DFT (LDA) run on Al5Cu3Ag2 (Cm), platinum replacing silver (PtAg) (12-fold site), 25% Pt doping finished: density of states within about 0.4 eV of the Fermi level = 0.240 states/eV per atom
vdW-DF2 run on Hf2ZrC3 (P-1) finished: density of states within about 0.4 eV of the Fermi level = 0.145 states/eV per atom
SOGGA run on In2Au3Ni4 (C2/m) finished: density of states within about 0.4 eV of the Fermi level = 0.667 states/eV per atom
HISS run on Pt9Zr2Y (P4/mmm), hafnium replacing zirconium (HfZr), substitution level 1/4 finished: density of states within about 0.4 eV of the Fermi level = 0.272 states/eV per atom